DFT results

At the r²SCAN+rVV10 level, the reaction [C3H3N2]H* + HfCl4 → [C3H3N2]HfCl3* + HCl at a full inhibitor layer of imidazole (bound by imidazole + OH* → C3H3N2* + H2O; 3.3 per nm²) on a-HfO2 with a surface OH coverage of 6.7 per nm² (1.19 nm² surface unit cell) (remark: not checked against measurements; one patch of a glass that a learned potential made) shows a reaction energy (from the separated reactants to the separated products) of -0.71 eV.
At the r²SCAN+rVV10 level, H2O adsorbed on a full inhibitor layer of trimethoxy(propyl)silane (bound by Si(nPr)(OMe)3 + H* → SiC5H13O2* + CH4O; 1.8 per nm²) on O-terminated TiN(111) with 1 ML O on the sites of the next N layer and H on 1/3 of the O atoms (1.62 nm² surface unit cell) shows a shortest distance from the molecule's H to the surface's O of 1.95 Å and a net Bader charge of the adsorbed molecule of -0.02 e.
At the transition-state theory on rev-vdW-DF2//r²SCAN+rVV10 level, the reaction O-[C3H9Si]* + GaMe3 → O-GaMe2* + [C3H9Si]Me (GaMe3 = trimethylgallium) at a full inhibitor layer of (dimethylamino)trimethylsilane (bound by SiMe3(NMe2) + H* → SiC3H9* + C2H7N; 2.8 per nm²), less one molecule per cell, on a-SiO2 with a surface OH coverage of 4.1 per nm² (1.45 nm² surface unit cell, gas-phase pressure of 10 Pa) (remark: not checked against measurements; one patch of a glass that a learned potential made; the slab has a lower form; with estimated vibrations) shows a log10 of the rate constant of the reaction from the adsorbed state in s⁻¹ (250 °C) of -8.5.
At the optB88-vdW//r²SCAN+rVV10 level, the reaction HfCl4 → HfCl3* + Cl* at a full inhibitor layer of 1,3-diisopropylimidazol-2-ylidene (bound by IiPr → C9H15N2* + ½ H2; 1.9 per nm²) on clean Ru(0001) surface (1.57 nm² surface unit cell) (remark: not checked against measurements; the inhibitors move aside, over an unknown barrier) shows a reaction energy (from the separated reactants to the adsorbed products) of -0.56 eV.